Q: What does PBEsol+D3(BJ) give for a 2D sheet of orthorhombic Sb2AsClBr2 [Pmn21, No. 31] (2L) (remark: doubtful: the cells may differ in a second way, such as a distortion that only some of them made, so their differences needn't come from the stated change)?
A: The E_vac − E_CBM is 4.49 eV.